{"formula": "clean ruthenium (0001) surface", "case": "reaction RuO4 → RuO3* + O* at a full inhibitor layer of benzenethiol (bound by PhSH → C6H5S* + ½ H2; 1.9 per nm²), 1.57 nm² cell", "xc": "rev-vdW-DF2//r2SCAN+rVV10", "remark": "not checked against measurements; an unconfirmed saddle; its electronic state is in doubt; the inhibitors move aside, over an unknown barrier", "ΔE‡ relative to the separated reactants [eV]": -3.24, "change in transition-state energy due to the inhibitor (inhibited − uninhibited, most favorable site on each) [eV]": 1.30}
{"formula": "a-SiO2 with an OH site density of 4.1 sites/nm²", "case": "reaction O-H* + Ru(tmm)(CO)3 → O-Ru(CO)3(tmm·H)* (Ru(tmm)(CO)3 = tricarbonyl(trimethylenemethane)ruthenium) at a full inhibitor layer of (dimethylamino)dimethyl(3,3,3-trifluoropropyl)silane (bound by SiMe2(C2H4CF3)(NMe2) + H* → SiC5H10F3* + C2H7N; 2.1 per nm²), 1.45 nm² cell", "xc": "HSE06-D3(BJ)//r2SCAN+rVV10", "remark": "not checked against measurements; from a constrained structure, not a true saddle; one patch of a glass that a learned potential made; the slab has a lower form", "ΔE‡ relative to the separated reactants [eV]": 1.06, "activation barrier from the adsorbed state [eV]": 1.62, "change in transition-state energy due to the inhibitor (inhibited − uninhibited, most favorable site on each) [eV]": 0.94}
{"formula": "clean tungsten (110) surface", "case": "reaction Si2Cl6 → Si2Cl5* + Cl* at a full inhibitor layer of butanethiol (bound by BuSH → C4H9S* + ½ H2; 6.1 per nm²), less one molecule per cell,, 1.48 nm² cell", "xc": "optB88-vdW//r2SCAN+rVV10", "remark": "not checked against measurements; from a constrained structure, not a true saddle; the inhibitors move aside, over an unknown barrier; the reference layer relaxed to a lower form", "ΔE‡ relative to the separated reactants [eV]": 1.70, "activation barrier from the adsorbed state [eV]": 2.45, "change in transition-state energy due to the inhibitor (inhibited − uninhibited, most favorable site on each) [eV]": 2.21}
{"formula": "chlorinated m-HfO2(-111) (2.3 terminal Cl/nm², 6.9 bridging Cl/nm²)", "case": "reaction Mo(PhEt)2 → Mo(PhEt)* + PhEt (Mo(PhEt)2 = bis(ethylbenzene)molybdenum), 1.31 nm² cell, gas at 10 Pa", "xc": "transition-state theory on optB88-vdW//r2SCAN+rVV10", "remark": "not checked against measurements; includes the strain of a crowded layer", "Arrhenius activation energy for product desorption into the gas phase at 250 °C [eV]": 0.71, "log10(k_des/s⁻¹) of the gaseous product at 250 °C": 9.8}
{"formula": "TiN (100), bare", "case": "Mo(CO)6 adsorbed on a full inhibitor layer of isopropanol (bound by iPrOH → C3H7O* + ½ H2; 5.0 per nm²), less one molecule per cell,, 1.78 nm² cell, gas at 10 Pa", "xc": "transition-state theory on rev-vdW-DF2//r2SCAN+rVV10", "remark": "not checked against measurements; with estimated vibrations", "log₁₀ of the equilibrium fractional surface coverage of the undissociated molecule at 250 °C, reactions excluded": -14.4}
{"formula": "clean copper (111) surface", "case": "reaction [C6H6N]* + NiCp2 → C5H5* + [C6H6N]Ni(C5H5) (NiCp2 = bis(cyclopentadienyl)nickel) at a full inhibitor layer of aniline (bound by aniline → C6H6N* + ½ H2; 5.4 per nm²), 1.48 nm² cell, gas at 10 Pa", "xc": "transition-state theory on optB88-vdW//r2SCAN+rVV10", "remark": "not checked against measurements; a surface atom is drawn up, over an unknown barrier; from a constrained structure, not a true saddle; the final products' energy is unknown; with estimated vibrations", "log10 of the net rate per site in s⁻¹ at 150 °C, for this reaction in the absence of competing ones": -25.8, "log10 of the net rate per site in s⁻¹ at 250 °C, for this reaction in the absence of competing ones": -20.8, "log10 of the net rate per site in s⁻¹ at 350 °C, for this reaction in the absence of competing ones": -17.4}